{"formula": "gaseous [ZnF2]2", "xc": "PBE0-D3(BJ)", "dipole moment [D]": 0.00, "energy of the highest-lying occupied molecular orbital [eV]": -10.31, "theoretical H-L gap [eV]": 7.85, "zero-point energy (ZPE) [kJ/mol]": 22.8, "S° at T = 298 K [J/(mol K)]": 375, "harmonic wavenumber of the strongest infrared band [1/cm]": 682}
{"formula": "gaseous Ru(acac)", "case": "name: (acetylacetonato)ruthenium", "xc": "ωB97M-V without VV10//ωB97X-D3(BJ)", "remark": "a ground state's spin is unsure", "dipole moment [D]": 0.86}
{"formula": "gaseous CH3SiH2Si(CH3)2CH3", "xc": "ωB97X-D3(BJ)", "dipole moment [D]": 1.00}
{"formula": "gaseous ZrOI", "case": "name: iodooxozirconium", "xc": "ωB97M-V without VV10//ωB97X-D3(BJ)", "dipole moment [D]": 5.54}
{"formula": "selenium–yttrium neutral-atom pair in isolation", "case": "most stable electronic state found, plus sign indicates excess positive charge on the Y side", "xc": "scalar-relativistic r2SCAN", "permanent dipole moment (PDM) at R = 1.3 Å [D]": 0.92, "permanent dipole moment (PDM) at R = 1.4 Å [D]": -0.79, "permanent dipole moment (PDM) at R = 1.5 Å [D]": 0.29, "permanent dipole moment (PDM) at R = 1.6 Å [D]": 1.56, "permanent dipole moment (PDM) at R = 1.8 Å [D]": 3.20, "permanent dipole moment (PDM) at R = 2 Å [D]": 4.38}
{"formula": "gaseous WO2I2", "case": "name: diiododioxotungsten", "xc": "ωB97M-V without VV10//ωB97X-D3(BJ)", "dipole moment [D]": 2.47}
{"formula": "gaseous [B(NEtMe)3]2", "xc": "PBE0-D3(BJ)", "remark": "a species has a lower, rearranged form", "dipole moment [D]": 0.05, "energy of the highest-lying occupied molecular orbital [eV]": -5.74, "theoretical H-L gap [eV]": 5.46, "zero-point energy (ZPE) [kJ/mol]": 1785.6, "S° at T = 298 K [J/(mol K)]": 891, "harmonic wavenumber of the strongest infrared band [1/cm]": 1533}
{"formula": "gaseous GaFI2", "case": "name: fluorodiiodogallium", "xc": "ωB97M-V without VV10//ωB97X-D3(BJ)", "dipole moment [D]": 1.66}
{"formula": "gaseous Ru(CH3C(CH2)CHC(CH2)CH2)(dmpd)", "case": "dmpd: 2,4-dimethylpentadienyl", "xc": "ωB97X-D3(BJ)", "dipole moment [D]": 1.89}
{"formula": "gaseous Sr(C5Me5)2(C4H10O) (C4H10O has SMILES CCOCC)", "case": "from the crystal with space group P212121, 4 formula units per primitive cell, an ordered model of a disordered crystal", "xc": "rev-vdW-DF2", "dipole moment [D]": 5.59, "average Sr–O bond length [angstrom]": 2.598, "average Sr–C bond length [angstrom]": 2.809}
{"formula": "nickel–antimony neutral-atom pair in isolation", "case": "most stable electronic state found, plus sign indicates excess positive charge on the Sb side", "xc": "scalar-relativistic r2SCAN", "permanent dipole moment (PDM) at R = 2.2 Å [D]": -2.12}
{"formula": "molybdenum–gold neutral-atom pair in isolation", "case": "most stable electronic state found, plus sign indicates excess positive charge on the Au side", "xc": "scalar-relativistic r2SCAN", "permanent dipole moment (PDM) at R = 0.8 Å [D]": -1.18, "permanent dipole moment (PDM) at R = 0.9 Å [D]": -0.98, "permanent dipole moment (PDM) at R = 1 Å [D]": -1.02, "permanent dipole moment (PDM) at R = 1.1 Å [D]": -4.58, "permanent dipole moment (PDM) at R = 1.2 Å [D]": -4.88, "permanent dipole moment (PDM) at R = 1.3 Å [D]": -0.27}